Computed values

DFT-LDA predicts that trigonal YSc3C2S2 (P3m1) has a theoretical energy of the lowest unoccupied state relative to the highest occupied state of 0.000 eV.

BLYP predicts that orthorhombic ordered HgS0.25Se0.75 (Pmn2_1) has a theoretical energy of the lowest unoccupied state relative to the highest occupied state of 0.000 eV.

GW (G₀W₀@r²SCAN) gives a W dopant on an Al site in chalcopyrite silver aluminum telluride (1 out of 8) a theoretical energy of the lowest unoccupied state relative to the highest occupied state of 0.488 eV.

DD-RSH-CAM predicts that a neutral missing B atom in rhombohedral HgB2SnO6 (R-3) (40-atom host supercell) has a theoretical energy of the lowest unoccupied state relative to the highest occupied state of 4.396 eV, a cell spin magnetic moment of 3 μ_B and a maximum local spin moment of 0.814 μ_B.

PBEsol+D3(BJ) gives a neutral missing Te atom (site 1 of 4) in triclinic Ga8Te4Se3S (P1) (32-atom host supercell) a theoretical energy of the lowest unoccupied state relative to the highest occupied state of 0.165 eV.

DFT (PBEsol) gives a neutral Rh-on-Mn antisite in TiMnRhSn (F-43m) (32-atom cell) a theoretical energy of the lowest unoccupied state relative to the highest occupied state of 0.000 eV.

PBEsol+D3(BJ) predicts that a Pb dopant on a Ge site in stannite-type Cu2ZnGeTe4 (1 out of 4) has a theoretical energy of the lowest unoccupied state relative to the highest occupied state of 0.000 eV.

vdW-DF3-opt1 gives tetragonal Hg2SnSiAs4 (I-4) a theoretical energy of the lowest unoccupied state relative to the highest occupied state of 0.000 eV.

HISS gives a neutral interstitial H atom in tetragonal NiTaO4 (I4_1md) (36-atom host supercell) (remark: doubtful: the run may have ended in a false, metastable or unconverged electronic or spin state) a theoretical energy of the lowest unoccupied state relative to the highest occupied state of 0.000 eV.

DFT (PBEsol) gives an Ir dopant on a Zn site in stannite-type Cu2ZnSiTe4 (1 out of 4) a theoretical energy of the lowest unoccupied state relative to the highest occupied state of 0.000 eV.

AM05 gives a neutral Sr-on-Cs antisite (14-fold site) in tetragonal Cs2Sr2AsSb (P4mm) (24-atom host supercell) a theoretical energy of the lowest unoccupied state relative to the highest occupied state of 0.000 eV.

GAM gives a neutral missing As atom (site 1 of 7) in monoclinic Ga4Al4As7Sb (Cm) (32-atom host supercell) a theoretical energy of the lowest unoccupied state relative to the highest occupied state of 0.000 eV.

rMS-RPBEl predicts that a Ga dopant on a Cu site in stannite-type copper zinc germanium selenide (1 out of 8) has a theoretical energy of the lowest unoccupied state relative to the highest occupied state of 0.000 eV.

rVV10 predicts that HfSn3S6Se2 (Pm) has a theoretical energy of the lowest unoccupied state relative to the highest occupied state of 0.000 eV.

LDA+U predicts that a neutral Co interstitial in trigonal BaOsCoO6 (P312) (27-atom host supercell) has a theoretical energy of the lowest unoccupied state relative to the highest occupied state of 0.000 eV.

DFT-LDA gives a neutral As-on-Ga antisite (site 1 of 3) in InGaAsSb (Pmm2) (24-atom cell) a theoretical energy of the lowest unoccupied state relative to the highest occupied state of 0.000 eV.

DD-PBE0 gives a Sn dopant on a Bi site in rhombohedral NaBiZr2O6 (R3) (1 out of 4) a theoretical energy of the lowest unoccupied state relative to the highest occupied state of 1.786 eV, a cell spin magnetic moment of 1 μ_B and a maximum local spin moment of 0.224 μ_B.

PBE0 gives a F dopant on an O site in monoclinic NiC4N2H8O4 (C2/m) (1 out of 8) a theoretical energy of the lowest unoccupied state relative to the highest occupied state of 2.955 eV, a cell spin magnetic moment of 5 μ_B and a maximum local spin moment of 1.735 μ_B.

DD-RSH-CAM gives Sn substituting for Mg in wolframite-type MgMoO4 (P2/c) (1 in 4) (remark: doubtful: the k-mesh, or the interpolation on it, may be too coarse) a theoretical energy of the lowest unoccupied state relative to the highest occupied state of 0.416 eV.

DFT (PBEsol) gives a neutral P-on-Zn antisite in rhombohedral Fr4ZnP2 (R-3m) (28-atom host supercell) (remark: doubtful: the moment doesn't fit the electron count, so bands are partly filled on this k-mesh) a theoretical energy of the lowest unoccupied state relative to the highest occupied state of 0.000 eV.

HSE06 hybrid DFT predicts that monoclinic Hg7Se3Te4 (Cm) has a theoretical energy of the lowest unoccupied state relative to the highest occupied state of 0.068 eV.

HISS gives a neutral O vacancy (4-fold site) in CsVS2O8 (P-3) (36-atom cell) a theoretical energy of the lowest unoccupied state relative to the highest occupied state of 4.563 eV, a cell spin magnetic moment of 6 μ_B and a maximum local spin moment of 1.658 μ_B.

DFT (PBEsol) gives CrVP2O8F2 (P-1) a theoretical energy of the lowest unoccupied state relative to the highest occupied state of 0.000 eV.

PBE0 gives N substituting for O (site 4 of 4) in GdInO3 (P63cm) (1 in 18) a theoretical energy of the lowest unoccupied state relative to the highest occupied state of 3.205 eV, a cell spin magnetic moment of 43 μ_B and a maximum local spin moment of 6.947 μ_B.